We ran PBEsol on P diffusion along the Σ11 (113)[1-10] symmetric tilt grain boundary in fcc Ir (remark: the same calculation in r2SCAN missed its lab check) and found that its segregation energy relative to the most stable site in bulk Ir (negative = favourable) is -0.98 eV.